Simulation summary

formula & space group & case & theory & ⁶⁹Ga quadrupole coupling constant [MHz] & site spin magnetisation (Voronoi-cell integration) [electrons] \\
\hline
wurtzite gallium mononitride & P6$_{3}$mc, hexagonal & Vac$_{N}$-Mn$_{Ga}$ associate, charge 0, spin 5/2, about Cs symmetry, nucleus: Ga with 4 N at 1.92 to 1.97 Å, 3.25 Å from the atom with the most spin, mean of 2 alike & PBEsol on HSE06 geometries & -7.43 & 0.009 \\